Computed values

A P atom occupying a C lattice site (P_C) (site 4 of 4) in trigonal MoSi3C4 (P3m1) (sublattice concentration 1/16) was studied in DFT-PBEsol, where its unit-cell parameter a equals 3.111 Å, its cell length c equals 10.75 Å, its average nearest-neighbor distance at the 4-coordinate dopant site equals 2.183 Å and its ΔV_atom/V_atom equals 3.183 %.
A neutral vacancy on the Mo sublattice (v_Mo) (9-fold site) in monoclinic V2Mo8Ge3Si3 (C2) (pure-element reservoirs, 32-atom supercell) was studied in DFT-PBE, where its ΔEf equals 1.49 eV.
Within DFT (LDA), tetragonal Ba2S3 (I4_1md) (remark: doubtful: it includes the strain energy of another functional's geometry) is found to have an E_f of -1.79 eV atom⁻¹.
rhombohedral BaSrF4 (R-3m) was studied in DFT-PBE (remark: without LO-TO splitting), where its ω_max(Γ) equals 288 cm^-1.
Within DFT-PBEsol, a neutral vacancy on the Sn sublattice (V_Sn) (site 1 of 2) in hexagonal tin carbide (P6_3mc) (32-atom supercell) (remark: doubtful) is found to have a net spin magnetic moment per cell of 0.500 Bohr magnetons and a max. atomic spin moment ms of 0.177 Bohr magnetons.
A neutral In-on-Sc antisite (In_Sc) in rhombohedral ScInGa2O6 (R3) (40-atom supercell) was studied in DFT-PBEsol, where its calculated largest spacing between adjacent energy levels near the Fermi level equals 2.613 eV and its calculated HOMO-LUMO energy gap ΔEHL equals 2.613 eV.
monoclinic W3Mo4(0 0 1) surface (C2/m) (film 15.7 angstroms in thickness) was studied in PET-MAD-S 1.6 (machine-learned potential), where its surface energy σ equals 3.36 J m⁻².
tetragonal K2BrCl (P4/mmm) was studied in revPBE+D3(BJ) (remark: doubtful: it includes the strain energy of another functional's geometry), where its mixing energy relative to KCl and KBr in the Fm-3m structure equals 9.939 meV per atom.